| crystal | symmetry | system | functional | remark | result |
|---|---|---|---|---|---|
| TaWS3Se | Pm | neutral H interstitial, 24-atom cell, from the pure elements | optB88-vdW | doubtful: it includes the strain energy of another functional's geometry | defect formation energy -0.18 eV |
| Ba2TaO4 | I4/mmm | - | PBEsol | without LO-TO splitting | top optical phonon 558 cm⁻¹ |